Calculated properties

transition-state theory with Eckart tunneling on r²SCAN-D4//ωB97X-D3(BJ) run on SiH2(CH3)(N(CH3)2) + AlH(CH3)2 product channel of the gas-phase SiH3N(CH3)2 + Al(CH3)3 reaction (remark: not checked against measurements) finished: log₁₀ of the second-order rate constant (cm³ molecule⁻¹ s⁻¹) in the infinite-pressure limit at 100 °C = -22.0, log₁₀ of the second-order rate constant (cm³ molecule⁻¹ s⁻¹) in the infinite-pressure limit at 200 °C = -20.7, log₁₀ of the second-order rate constant (cm³ molecule⁻¹ s⁻¹) in the infinite-pressure limit at 300 °C = -19.8, log₁₀ of the second-order rate constant (cm³ molecule⁻¹ s⁻¹) in the infinite-pressure limit at 400 °C = -19.2
transition-state theory with Eckart tunneling on PBE0-D3(BJ)//ωB97X-D3(BJ) run on gas-phase oxidative addition of HI to Ni(PF3)3 to form NiHI(PF3)3 (remark: the same calculation in ωB97M-V missed its lab check on rates; in ωB97M-V at 300 °C it's limited by collisions, so only an upper bound; overstated, as the saddle lies below the reactants; may be far slower at low pressure) finished: log₁₀ of the second-order rate constant (cm³ molecule⁻¹ s⁻¹) in the infinite-pressure limit at 100 °C = -9.6, log₁₀ of the second-order rate constant (cm³ molecule⁻¹ s⁻¹) in the infinite-pressure limit at 200 °C = -9.6, log₁₀ of the second-order rate constant (cm³ molecule⁻¹ s⁻¹) in the infinite-pressure limit at 300 °C = -9.6, log₁₀ of the second-order rate constant (cm³ molecule⁻¹ s⁻¹) in the infinite-pressure limit at 400 °C = -9.6
transition-state theory with Eckart tunneling on PBE0-D3(BJ)//ωB97X-D3(BJ) run on vapor-phase SiH2 insertion into a bond of HfF4 producing Hf(SiH2F)F3 (remark: the same calculation in ωB97M-V missed its lab check on rates; in ωB97M-V at 300 °C it's limited by collisions, so only an upper bound; overstated, as the saddle lies below the reactants; may be far slower at low pressure) finished: log₁₀ of the second-order rate constant (cm³ molecule⁻¹ s⁻¹) in the infinite-pressure limit at 100 °C = -9.4, log₁₀ of the second-order rate constant (cm³ molecule⁻¹ s⁻¹) in the infinite-pressure limit at 200 °C = -9.3, log₁₀ of the second-order rate constant (cm³ molecule⁻¹ s⁻¹) in the infinite-pressure limit at 300 °C = -9.3, log₁₀ of the second-order rate constant (cm³ molecule⁻¹ s⁻¹) in the infinite-pressure limit at 400 °C = -9.2
transition-state theory with Eckart tunneling on CCSD(T)//ωB97X-D3(BJ) run on abstraction InF3(g) + CH3(g) → InF2(g) + CH3F(g) (remark: this method's rates of abstraction were about tenfold off measurements; its basis overbinds saddles with such heavy atoms, so the barrier is probably too low) finished: log₁₀ of the second-order rate constant (cm³ molecule⁻¹ s⁻¹) in the infinite-pressure limit at 100 °C = -23.3, log₁₀ of the second-order rate constant (cm³ molecule⁻¹ s⁻¹) in the infinite-pressure limit at 200 °C = -20.9, log₁₀ of the second-order rate constant (cm³ molecule⁻¹ s⁻¹) in the infinite-pressure limit at 300 °C = -19.3, log₁₀ of the second-order rate constant (cm³ molecule⁻¹ s⁻¹) in the infinite-pressure limit at 400 °C = -18.1
transition-state theory with Eckart tunneling on PBE0-D3(BJ)//ωB97X-D3(BJ) run on metathesis reaction TiBr4(g) + SiH3N(CH3)2(g) → Ti(N(CH3)2)Br3(g) + SiH3Br(g) (remark: not checked against measurements) finished: log₁₀ of the second-order rate constant (cm³ molecule⁻¹ s⁻¹) in the infinite-pressure limit at 100 °C = -21.2, log₁₀ of the second-order rate constant (cm³ molecule⁻¹ s⁻¹) in the infinite-pressure limit at 200 °C = -20.0, log₁₀ of the second-order rate constant (cm³ molecule⁻¹ s⁻¹) in the infinite-pressure limit at 300 °C = -19.2, log₁₀ of the second-order rate constant (cm³ molecule⁻¹ s⁻¹) in the infinite-pressure limit at 400 °C = -18.5
transition-state theory with Eckart tunneling on PW6B95-D3(BJ)//ωB97X-D3(BJ) run on gas-phase reaction Mo(CO)5 + Si(OH)2(OSiH3)2 → MoH(OSi(OH)(OSiH3)2)(CO)5, second reactant: a molecular model of a geminal silanol; surface modeled: silica (remark: not checked against measurements) finished: log₁₀ of the second-order rate constant (cm³ molecule⁻¹ s⁻¹) in the infinite-pressure limit at 100 °C = -25.9, log₁₀ of the second-order rate constant (cm³ molecule⁻¹ s⁻¹) in the infinite-pressure limit at 200 °C = -23.9, log₁₀ of the second-order rate constant (cm³ molecule⁻¹ s⁻¹) in the infinite-pressure limit at 300 °C = -22.6, log₁₀ of the second-order rate constant (cm³ molecule⁻¹ s⁻¹) in the infinite-pressure limit at 400 °C = -21.6
transition-state theory with Eckart tunneling on ωB97M-V//ωB97X-D3(BJ) run on gas-phase reaction Al(CH3CH(CH3)O)(CH3)2 + Si(NH2)4 → Al(NHSi(NH2)3)(CH3)2 + CH3CH(CH3)OH, second reactant: a molecular model of an amino group; surface modeled: silicon nitride (remark: not checked against measurements; overstated, as the saddle lies below the reactants) finished: log₁₀ of the second-order rate constant (cm³ molecule⁻¹ s⁻¹) in the infinite-pressure limit at 100 °C = -12.5, log₁₀ of the second-order rate constant (cm³ molecule⁻¹ s⁻¹) in the infinite-pressure limit at 200 °C = -13.3, log₁₀ of the second-order rate constant (cm³ molecule⁻¹ s⁻¹) in the infinite-pressure limit at 300 °C = -13.8, log₁₀ of the second-order rate constant (cm³ molecule⁻¹ s⁻¹) in the infinite-pressure limit at 400 °C = -14.1
transition-state theory with Eckart tunneling on r²SCAN-D4//ωB97X-D3(BJ) run on gas-phase protolysis Ru(EtCp)(dmpd) + HCOOH → Ru(EtCp)(HCOO) + Hdmpd, Hdmpd: 2,4-dimethyl-1,3-pentadiene, dmpd: 2,4-dimethylpentadienyl (remark: the same calculation in ωB97M-V missed its lab check on rates; part of the path wasn't followed, so the barrier may be higher) finished: log₁₀ of the second-order rate constant (cm³ molecule⁻¹ s⁻¹) in the infinite-pressure limit at 100 °C = -22.3, log₁₀ of the second-order rate constant (cm³ molecule⁻¹ s⁻¹) in the infinite-pressure limit at 200 °C = -20.5, log₁₀ of the second-order rate constant (cm³ molecule⁻¹ s⁻¹) in the infinite-pressure limit at 300 °C = -19.5, log₁₀ of the second-order rate constant (cm³ molecule⁻¹ s⁻¹) in the infinite-pressure limit at 400 °C = -18.8
transition-state theory with Eckart tunneling on CCSD(T)//ωB97X-D3(BJ) run on the gas-phase insertion WOF4 + SiCl2 → WO(SiCl2F)F3 (remark: the same calculation in ωB97M-V missed its lab check on rates; overstated, as the saddle lies below the reactants; may be far slower at low pressure; its basis overbinds saddles with such heavy atoms, so the barrier is probably too low) finished: log₁₀ of the second-order rate constant (cm³ molecule⁻¹ s⁻¹) in the infinite-pressure limit at 100 °C = -13.3, log₁₀ of the second-order rate constant (cm³ molecule⁻¹ s⁻¹) in the infinite-pressure limit at 200 °C = -13.6, log₁₀ of the second-order rate constant (cm³ molecule⁻¹ s⁻¹) in the infinite-pressure limit at 300 °C = -13.8, log₁₀ of the second-order rate constant (cm³ molecule⁻¹ s⁻¹) in the infinite-pressure limit at 400 °C = -13.9
transition-state theory with Eckart tunneling on PW6B95-D3(BJ)//ωB97X-D3(BJ) run on gas-phase silylation reaction Rh(CH2CHCH2)3 + SiH2Cl2 → Rh(CH2CHCH2)2(SiHCl2) + CH3CHCH2 (remark: not checked against measurements) finished: log₁₀ of the second-order rate constant (cm³ molecule⁻¹ s⁻¹) in the infinite-pressure limit at 100 °C = -19.9, log₁₀ of the second-order rate constant (cm³ molecule⁻¹ s⁻¹) in the infinite-pressure limit at 200 °C = -18.9, log₁₀ of the second-order rate constant (cm³ molecule⁻¹ s⁻¹) in the infinite-pressure limit at 300 °C = -18.3, log₁₀ of the second-order rate constant (cm³ molecule⁻¹ s⁻¹) in the infinite-pressure limit at 400 °C = -17.8
transition-state theory with Eckart tunneling on ωB97M-V//ωB97X-D3(BJ) run on gas-phase silylation reaction MoF5 + SiH4 → Mo(SiH3)F4 + HF (remark: not checked against measurements) finished: log₁₀ of the second-order rate constant (cm³ molecule⁻¹ s⁻¹) in the infinite-pressure limit at 100 °C = -33.3, log₁₀ of the second-order rate constant (cm³ molecule⁻¹ s⁻¹) in the infinite-pressure limit at 200 °C = -29.1, log₁₀ of the second-order rate constant (cm³ molecule⁻¹ s⁻¹) in the infinite-pressure limit at 300 °C = -26.3, log₁₀ of the second-order rate constant (cm³ molecule⁻¹ s⁻¹) in the infinite-pressure limit at 400 °C = -24.2
transition-state theory with Eckart tunneling on ωB97M-V//ωB97X-D3(BJ) run on the gas-phase protolysis NbF5 + N2H4 → Nb(NH2NH)F4 + HF (remark: this method missed its lab check on rates; the pair may be trapped as a complex) finished: log₁₀ of the second-order rate constant (cm³ molecule⁻¹ s⁻¹) in the infinite-pressure limit at 100 °C = -17.3, log₁₀ of the second-order rate constant (cm³ molecule⁻¹ s⁻¹) in the infinite-pressure limit at 200 °C = -16.8, log₁₀ of the second-order rate constant (cm³ molecule⁻¹ s⁻¹) in the infinite-pressure limit at 300 °C = -16.4, log₁₀ of the second-order rate constant (cm³ molecule⁻¹ s⁻¹) in the infinite-pressure limit at 400 °C = -16.1
transition-state theory with Eckart tunneling on PBE0-D3(BJ)//ωB97X-D3(BJ) run on vapor-phase ligand metathesis of TiCl4 with Si2H6 giving TiHCl3 and SiH3SiH2Cl (remark: not checked against measurements) finished: log₁₀ of the second-order rate constant (cm³ molecule⁻¹ s⁻¹) in the infinite-pressure limit at 100 °C = -28.7, log₁₀ of the second-order rate constant (cm³ molecule⁻¹ s⁻¹) in the infinite-pressure limit at 200 °C = -25.5, log₁₀ of the second-order rate constant (cm³ molecule⁻¹ s⁻¹) in the infinite-pressure limit at 300 °C = -23.3, log₁₀ of the second-order rate constant (cm³ molecule⁻¹ s⁻¹) in the infinite-pressure limit at 400 °C = -21.8
transition-state theory with Eckart tunneling on PW6B95-D3(BJ)//ωB97X-D3(BJ) run on gas-phase reaction MoCp2 + HOSiH2OSiH2OH → MoH(OSiH2OSiH2OH)Cp2, second reactant: a molecular model of a pair of neighbouring silanols; surface modeled: silica (remark: not checked against measurements; a proton relay through the neighboring OH wasn't searched, and can be far lower; needs a change of spin, so may be far slower) finished: base-10 logarithm of the bimolecular rate constant in cm³ molecule⁻¹ s⁻¹ for the singlet path at 100 °C in the high-pressure limit = -17.7, base-10 logarithm of the bimolecular rate constant in cm³ molecule⁻¹ s⁻¹ for the singlet path at 200 °C in the high-pressure limit = -17.6, base-10 logarithm of the bimolecular rate constant in cm³ molecule⁻¹ s⁻¹ for the singlet path at 300 °C in the high-pressure limit = -17.5, base-10 logarithm of the bimolecular rate constant in cm³ molecule⁻¹ s⁻¹ for the singlet path at 400 °C in the high-pressure limit = -17.4
transition-state theory with Eckart tunneling on PW6B95-D3(BJ)//ωB97X-D3(BJ) run on abstraction MoO2F2(g) + SiH3(g) → MoO2F(g) + SiH3F(g) (remark: not checked against measurements; a far lower saddle may exist; overstated, as the saddle lies below the reactants) finished: log₁₀ of the second-order rate constant (cm³ molecule⁻¹ s⁻¹) in the infinite-pressure limit at 100 °C = -11.7, log₁₀ of the second-order rate constant (cm³ molecule⁻¹ s⁻¹) in the infinite-pressure limit at 200 °C = -12.1, log₁₀ of the second-order rate constant (cm³ molecule⁻¹ s⁻¹) in the infinite-pressure limit at 300 °C = -12.3, log₁₀ of the second-order rate constant (cm³ molecule⁻¹ s⁻¹) in the infinite-pressure limit at 400 °C = -12.5
transition-state theory with Eckart tunneling on PBE0-D3(BJ)//ωB97X-D3(BJ) run on gas-phase abstraction reaction of H atoms with ZnCl2 to give ZnCl and HCl finished: log₁₀ of the second-order rate constant (cm³ molecule⁻¹ s⁻¹) in the infinite-pressure limit at 100 °C = -12.3, log₁₀ of the second-order rate constant (cm³ molecule⁻¹ s⁻¹) in the infinite-pressure limit at 200 °C = -11.7, log₁₀ of the second-order rate constant (cm³ molecule⁻¹ s⁻¹) in the infinite-pressure limit at 300 °C = -11.3, log₁₀ of the second-order rate constant (cm³ molecule⁻¹ s⁻¹) in the infinite-pressure limit at 400 °C = -11.0
transition-state theory with Eckart tunneling on r²SCAN-D4//ωB97X-D3(BJ) run on the gas-phase abstraction GaF3 + CH3 → GaF2 + CH3F finished: log₁₀ of the second-order rate constant (cm³ molecule⁻¹ s⁻¹) in the infinite-pressure limit at 100 °C = -23.3, log₁₀ of the second-order rate constant (cm³ molecule⁻¹ s⁻¹) in the infinite-pressure limit at 200 °C = -20.9, log₁₀ of the second-order rate constant (cm³ molecule⁻¹ s⁻¹) in the infinite-pressure limit at 300 °C = -19.3, log₁₀ of the second-order rate constant (cm³ molecule⁻¹ s⁻¹) in the infinite-pressure limit at 400 °C = -18.2
transition-state theory with Eckart tunneling on r²SCAN-D4//ωB97X-D3(BJ) run on the gas-phase silylation HfI4 + SiH4 → Hf(SiH3)I3 + HI (remark: not checked against measurements) finished: log₁₀ of the second-order rate constant (cm³ molecule⁻¹ s⁻¹) in the infinite-pressure limit at 100 °C = -39.2, log₁₀ of the second-order rate constant (cm³ molecule⁻¹ s⁻¹) in the infinite-pressure limit at 200 °C = -33.4, log₁₀ of the second-order rate constant (cm³ molecule⁻¹ s⁻¹) in the infinite-pressure limit at 300 °C = -29.6, log₁₀ of the second-order rate constant (cm³ molecule⁻¹ s⁻¹) in the infinite-pressure limit at 400 °C = -26.9
transition-state theory with Eckart tunneling on CCSD(T)//ωB97X-D3(BJ) run on vapor-phase ligand metathesis of TiCl4 with SiH2Cl2 giving TiHCl3 and SiHCl3 (remark: not checked against measurements; part of the path wasn't followed, so the barrier may be higher; its basis overbinds saddles with such heavy atoms, so the barrier is probably too low) finished: log₁₀ of the second-order rate constant (cm³ molecule⁻¹ s⁻¹) in the infinite-pressure limit at 100 °C = -30.7, log₁₀ of the second-order rate constant (cm³ molecule⁻¹ s⁻¹) in the infinite-pressure limit at 200 °C = -27.3, log₁₀ of the second-order rate constant (cm³ molecule⁻¹ s⁻¹) in the infinite-pressure limit at 300 °C = -25.1, log₁₀ of the second-order rate constant (cm³ molecule⁻¹ s⁻¹) in the infinite-pressure limit at 400 °C = -23.5
transition-state theory with Eckart tunneling on ωB97M-V//ωB97X-D3(BJ) run on gas-phase reaction Si(CH3)3(OCH3) + Si(OH)2(OSiH3)2 → Si(CH3)3(OSi(OH)(OSiH3)2) + CH3OH, second reactant: a molecular model of a geminal silanol; surface modeled: silica (remark: not checked against measurements) finished: log₁₀ of the second-order rate constant (cm³ molecule⁻¹ s⁻¹) in the infinite-pressure limit at 100 °C = -30.1, log₁₀ of the second-order rate constant (cm³ molecule⁻¹ s⁻¹) in the infinite-pressure limit at 200 °C = -27.4, log₁₀ of the second-order rate constant (cm³ molecule⁻¹ s⁻¹) in the infinite-pressure limit at 300 °C = -25.6, log₁₀ of the second-order rate constant (cm³ molecule⁻¹ s⁻¹) in the infinite-pressure limit at 400 °C = -24.3
transition-state theory with Eckart tunneling on r²SCAN-D4//ωB97X-D3(BJ) run on gas-phase ligand exchange MoCp(CO)2(NO) + AlCl3 → MoCl(CO)2(NO) + AlCpCl2 (remark: not checked against measurements; in ωB97M-V at 300 °C it's limited by the products' separation, so only an upper bound) finished: log₁₀ of the second-order rate constant (cm³ molecule⁻¹ s⁻¹) in the infinite-pressure limit at 100 °C = -28.0, log₁₀ of the second-order rate constant (cm³ molecule⁻¹ s⁻¹) in the infinite-pressure limit at 200 °C = -23.7, log₁₀ of the second-order rate constant (cm³ molecule⁻¹ s⁻¹) in the infinite-pressure limit at 300 °C = -21.0, log₁₀ of the second-order rate constant (cm³ molecule⁻¹ s⁻¹) in the infinite-pressure limit at 400 °C = -19.1
transition-state theory with Eckart tunneling on PW6B95-D3(BJ)//ωB97X-D3(BJ) run on gas-phase ligand exchange Ru(Me-amd)2(CO)2 + Si2H6 → RuH(Me-amd)(CO)2 + CH3NC(CH3)N(CH3)SiH2SiH3, Me-amd: N,N'-dimethylacetamidinate (remark: not checked against measurements) finished: log₁₀ of the second-order rate constant (cm³ molecule⁻¹ s⁻¹) in the infinite-pressure limit at 100 °C = -27.9, log₁₀ of the second-order rate constant (cm³ molecule⁻¹ s⁻¹) in the infinite-pressure limit at 200 °C = -25.5, log₁₀ of the second-order rate constant (cm³ molecule⁻¹ s⁻¹) in the infinite-pressure limit at 300 °C = -23.9, log₁₀ of the second-order rate constant (cm³ molecule⁻¹ s⁻¹) in the infinite-pressure limit at 400 °C = -22.7
transition-state theory with Eckart tunneling on CCSD(T)//ωB97X-D3(BJ) run on gas-phase oxidative addition of CH3CH2I to Pt(CH3)2 to form Pt(C2H5)(CH3)2I (remark: the same calculation in ωB97M-V missed its lab check on rates; overstated, as the saddle lies below the reactants; may be far slower at low pressure; backside and radical paths weren't searched; its basis overbinds saddles with such heavy atoms, so the barrier is probably too low) finished: log₁₀ of the second-order rate constant (cm³ molecule⁻¹ s⁻¹) in the infinite-pressure limit at 100 °C = -11.0, log₁₀ of the second-order rate constant (cm³ molecule⁻¹ s⁻¹) in the infinite-pressure limit at 200 °C = -11.9, log₁₀ of the second-order rate constant (cm³ molecule⁻¹ s⁻¹) in the infinite-pressure limit at 300 °C = -12.5, log₁₀ of the second-order rate constant (cm³ molecule⁻¹ s⁻¹) in the infinite-pressure limit at 400 °C = -12.8
transition-state theory with Eckart tunneling on PBE0-D3(BJ)//ωB97X-D3(BJ) run on the gas-phase protolysis ScCl3 + N2H4 → Sc(NH2NH)Cl2 + HCl (remark: the same calculation in ωB97M-V missed its lab check on rates; overstated, as the saddle lies below the reactants; the pair may be trapped as a complex) finished: log₁₀ of the second-order rate constant (cm³ molecule⁻¹ s⁻¹) in the infinite-pressure limit at 100 °C = -13.1, log₁₀ of the second-order rate constant (cm³ molecule⁻¹ s⁻¹) in the infinite-pressure limit at 200 °C = -12.6, log₁₀ of the second-order rate constant (cm³ molecule⁻¹ s⁻¹) in the infinite-pressure limit at 300 °C = -12.5, log₁₀ of the second-order rate constant (cm³ molecule⁻¹ s⁻¹) in the infinite-pressure limit at 400 °C = -12.5